Calculated properties

| compound | space group | case | method | remark | result |
|---|---|---|---|---|---|
| amorphous SiO2 with 4.1 OH per nm² | - | reaction [C2H3O2]* + Ru(EtCp)2 → EtCp* + [C2H3O2]Ru(EtCp) (Ru(EtCp)2 = bis(ethylcyclopentadienyl)ruthenium) at a full inhibitor layer of acetic acid (bound by AcOH + OH* → C2H3O2* + H2O; 3.4 per nm²), 1.45 nm² cell, gas at 10 Pa | transition-state theory on HSE06-D3(BJ)//r²SCAN+rVV10 | not checked against measurements; from a constrained structure, not a true saddle; one patch of a glass that a learned potential made; the slab has a lower form; with estimated vibrations | log10 of the surface reaction rate constant relative to the adsorbed state, k in s⁻¹, T = 250 °C -21.6 |
| *AlI4 → *AlI3 + *I on Al3Ta(110) (Al-terminated) | - | - | optB88-vdW//rev-vdW-DF2 | the same calculation in rev-vdW-DF2 missed its lab check; a bond is so stretched that an adsorbate may be little more than its pieces | ETS − EIS, with the adsorbed reactant as initial state 0.02 eV |
| amorphous In-Ga-Zn oxide (In:Ga:Zn = 1:1:2) | - | Zn atom (bonded to 5 O; 3.58 Å from the defect) at an O vacancy (charge 0; the missing O was bonded to 2 In and 2 Zn; nearest metals Zn at 1.7 Å, In at 1.7 Å, In at 2.3 Å, Zn at 3.0 Å and Ga at 3.5 Å) | DFT (r2SCAN) | not checked against measurements; a learned potential made the glass; the structure isn't a minimum in HSE06; with the core hole its sign may differ | initial-state zinc 1s core-electron binding energy minus its mean value in the film without defects 0.17 eV; initial-state contribution to the Zn 1s binding energy shift, referenced to the same atom with no defect present -0.01 eV |
| tetragonal polymorph of ZrO2 (P42/nmc) with cerium replacing 6.25% of the host cations | - | lattice-matched to the polar phase's (001) plane under 0% biaxial strain, own minimum-energy orientation, cation disorder from a single Zr30Ce2O64 SQS | r²SCAN+rVV10 | - | effective CN of Ce 7.4; average bond length lav of Ce 2.294 Å; effective CN of Zr 6.4; average bond length lav of Zr 2.151 Å; effective CN of O 3.2; average bond length lav of O 2.158 Å |
| RuCl2(CO)3 + SiH3 → RuCl(CO)3 + SiH3Cl (abstraction, gas phase) | - | - | PBE0-D3(BJ)//ωB97X-D3(BJ) | the same calculation in ωB97M-V missed its lab check on transition metals' reaction enthalpies | enthalpy change from reactants to products at 298 K -153.0 kJ/mol |
| Si0.5Ge0.5(100) (2×1) reconstruction with one H on each atom of the dimers | - | etch step (*Si)2(*SiH)GeF + HF(g) → (*Si)(*SiH)GeF2 + *SiH (HF breaking the Ge-Si back bond), initial bond lengths at one Ge site: Ge–F 1.76 Å, Ge–Si 2.40, 2.41, 2.45 Å, cell area 1.22 nm² | ωB97M-V//r²SCAN+rVV10 | r2SCAN+rVV10 missed its lab check on barriers; one random arrangement of the alloy | Ea from the adsorbed state 2.07 eV; saddle-point energy relative to the separated reactants 1.52 eV; transition-state energy relative to the final state, ETS − EFS 1.64 eV |
| F-43m SiGe containing 3.7×10²⁰ cm⁻³ of P_Si defects (1.56% of Si sites) | - | neutral dopants arranged periodically in an ordered alloy, fixed undoped r2SCAN cell, without spin-orbit interaction | TASK on r²SCAN geometries | not checked against measurements | Fermi level relative to the conduction band minimum in the rigid-band model of the undoped host with the same number of electrons 0.148 eV; density of states at the Fermi energy for a rigid-band model of the pristine host with equal electron density 3.6e+21 per eV per cm³ |
| bare (111) slab of bixbyite-phase In2O3 | - | Si atom (in C3H9Si; bonded to 3 C, and to O of the surface) of the adsorbed product of the step SiMe3(NMe2) → SiMe3* + NMe2*, 0.56 nm⁻² coverage | r²SCAN on r²SCAN+rVV10 geometries | the product may have lower forms | net Bader charge of the silicon atom in the ground state 2.89 e; Bader charge on core-ionised Si, counting the hole's positive charge 2.19 e; Bader electrons gained by the adsorbate upon core-hole creation (overestimates the charge transfer) 0.25 |
| N_O defect in melt-quenched amorphous InGaZnO4 (quench rate: 3 K/ps) | - | on O site, pre-defect bond distances 1.97 Å to Zn and 2.10/2.27/2.45 Å to In | HSE06 (relaxed in HSE06) | a learned potential made the glass; not checked against measurements, and a related check on crystals missed; one site in one model | reaction energy for filling the oxygen vacancy with ½N2 (charge state 0 → -1, Fermi level at the CBM, negative if favorable) 0.49 eV; reaction energy for filling the oxygen vacancy with ½N2 (charge state +2 → -1, Fermi level at the CBM, negative if favorable) 0.47 eV |
| AsGa | F-43m, no. 216 | sheared along [11-2] on (111), cell otherwise free to relax | DFT (PBEsol) | - | true shear stress at a shear strain of 21% 4.76 GPa; true shear stress at a shear strain of 24.5% 4.97 GPa; true shear stress at a shear strain of 28% 5.03 GPa; true shear stress at a shear strain of 31.5% 4.99 GPa; true shear stress at a shear strain of 35% 4.85 GPa |
| cyclo[CH(O)CH2CH2CHCHCH2CH2CH](ads) + O(ads) → cyclo[C(O)CH2CH2CHCHCH2CH2CH](ads) + OH(ads) on Cu(111) | - | - | harmonic transition-state theory on rev-vdW-DF2 | this method missed its lab check on barriers | log10 of the forward rate constant in s⁻¹ at 200 °C, per site at unit coverages 5.6; log10 of the forward rate constant in s⁻¹ at 300 °C, per site at unit coverages 7.0; log10 of the forward rate constant in s⁻¹ at 400 °C, per site at unit coverages 8.0; log10(k_rev/s⁻¹) at 300 °C, per site at unit coverages -1.8 |
| reaction Sc(Me-amd)* + H* → Sc* + HMe-amd* on Sc/Si-terminated ScSi(010) (axes c < a < b) | - | HMe-amd: N,N'-dimethylacetamidine, Me-amd: N,N'-dimethylacetamidinate | harmonic transition-state theory on rev-vdW-DF2 | this method missed its lab check on barriers; the program warned about an electronic state | log10 of the forward rate constant in s⁻¹ at 200 °C, per site at unit coverages -15.0; log10 of the forward rate constant in s⁻¹ at 300 °C, per site at unit coverages -9.9; log10 of the forward rate constant in s⁻¹ at 400 °C, per site at unit coverages -6.3; log10(k_rev/s⁻¹) at 300 °C, per site at unit coverages 11.0 |
| an O vacancy holding one H in amorphous In-Ga oxide (In:Ga = 1:2) | - | mean over sites | hybrid DFT (HSE06) | a learned potential made the glass; not checked against measurements | minimum single-hop migration barrier of H among metal sites, q = +1 1.41 eV; minimum barrier for a single hop converting M–H to hydroxyl, q = +1 1.28 eV |
| water-induced Si–O bond rupture in the HSQ model compound SiH(OH)2–OSiH3 in aqueous media | - | microsolvated by 3 additional waters, in pure water, associative channel | PBE0-D3(BJ)/SMD//B3LYP-D4 | this method missed its lab check; in ωB97M-V/SMD it lies below a neighboring minimum, so is no barrier from that side | G(TS1) − ΣG(isolated reactants) at 25 °C (Si–O bond formation and 2 H transfers) 73.0 kJ/mol; ΔG_TS2 (Si-O breaking + H transfer, T = 25 °C, relative to the free reactants) 68.6 kJ/mol |
| solute Si(CH3)3-NHSiH3 in liquid H2O | - | initial state, bond at the dash not yet attacked | B3LYP-D4/C-PCM | - | d(Si–N) for the bond to the leaving group 1.749 Å |
| amorphous oxide with a metal composition of In:Ga:Zn = 2:1:3 | - | O atom (bonded to 1 In and 3 Zn at 1.90 to 2.20 Å), defect-free, melt-quenched sample 2 | HSE06 on r²SCAN geometries | such values missed their lab check; a learned potential made the glass | electric quadrupole coupling constant C_Q of the O-17 nucleus -2.73 MHz |
| intermediate in the gas-phase exchange of ligands between TiBr4 and Al(CH3)3 to give Ti(CH3)Br3 and Al(CH3)2Br | - | S = 0, new bonds formed and old bonds not yet broken | ωB97X-D3(BJ) | - | Ti-Br bond length (bond that breaks during the reaction) 2.70 Å; MBO of the Ti–Br bond that breaks in the reaction 0.56; Al-C bond length (bond that breaks during the reaction) 2.01 Å; MBO of the Al–C bond that breaks in the reaction 0.73; d(Ti–C) for the bond formed by the reaction 2.46 Å; Ti–C Mayer BO (bond made in the reaction) 0.49 |
| gaseous GeMe2Et | - | name: ethyldimethylgermanium | binary-encounter-Bethe (BEB) theory on Hartree-Fock orbitals with an ωB97M-V threshold | not checked against measurements | peak total electron-impact ionisation cross-section 15.3 Å²; energy of the electron-impact ionisation cross-section maximum 68 eV |
| thermal atomic layer deposition of Mo on Mo(110) from MoO2Cl2 and Si2H6, with MoO2Cl2 dosed first | - | doses: 10 Pa for 2 s then 100 Pa for 10 s, with 5 s purges | a mean-field microkinetic model on rev-vdW-DF2 (worse than guessing on published processes) | this model missed its lab check; some by-products' volatility is assumed; saturation is unsure, as dense layers rebuild the surface; no growth of Mo, with solid SiO2 favoured; that may be false, as this functional puts deposition too far uphill; not yet steady | net Mo loading per cycle at T = 100 °C 0.00 atoms/nm² |
| rutile-based superlattice of TiO2 and HfO2 layered parallel to the (100) plane | - | P2 phase, 3/3 stacking of cation planes, no applied stress | HSE06 on r²SCAN+rVV10 geometries | not checked against measurements | theoretical energy band gap 3.81 eV |
| gaseous Ta(OMe)3 | - | name: trimethoxotantalum | ωB97M-V without VV10//ωB97X-D3(BJ) | - | dipole moment 0.04 D |
| CH2C(O)CHC(CH2)O adsorbed on Rh(111) precovered with 6.0 CO per nm² | - | 1.01 nm² cell | rev-vdW-DF2 | this method missed its lab check on clean surfaces | ΔEf (vs. CH4(g), H2O(g), H2(g)) 4.81 eV; shift in adsorption energy vs. the clean surface (positive if weaker) 0.33 eV |
| H_i in W(001)/o-Hf0.5Zr0.5O2/W(001) | - | distance to the outermost electrode plane 1.4 Å, interface 1, sheet density 7.5×10¹³ cm⁻² | hybrid DFT (HSE06) | one site in one model | electron transfer to the electrode from the defect (QTAIM/Bader), number of electrons -0.41; hydrogen Bader charge -0.60 e |
| cubic Laves phase Al2Y | - | - | r²SCAN with spin–orbit coupling | not checked against measurements | squared Drude plasma energy 13.8 eV² |